{"formula": "HfPdSb", "sg": "P6̄2m", "case": "+1% equibiaxial strain in (0001)", "xc": "rMS-RPBEl", "volume [Å³ per atom]": 19.4}
{"formula": "Cd₇S₅SeTe", "sg": "R3m", "case": "under 3 GPa pressure", "xc": "DFT-r2SCAN", "volume [Å³ per atom]": 21.0}
{"formula": "Zr₂GeAs₃", "sg": "P4̄m2", "xc": "DFT-PBEsol", "volume [Å³ per atom]": 18.5}
{"formula": "AgCu₂HfSe₄", "sg": "I4̄2m", "xc": "DFT-PBEsol", "volume [Å³ per atom]": 23.1}
{"formula": "Sr₃Al₃Ge₂TaO₁₄", "sg": "P321", "xc": "DFT-r2SCAN", "volume [Å³ per atom]": 13.2}
{"formula": "HfZrGeSe₆", "sg": "P3m1", "xc": "DFT-PBEsol", "volume [Å³ per atom]": 21.4}
{"formula": "KAg₃HgC₆N₆", "sg": "P312", "xc": "DFT-r2SCAN", "remark": "doubtful: it relaxed to a cell whose proportions differ from the given one's by over 8%", "volume [Å³ per atom]": 19.9}
{"formula": "CoNi₄Al₅", "sg": "P3m1", "case": "under 2 GPa pressure", "xc": "DFT-PBEsol", "volume [Å³ per atom]": 12.3}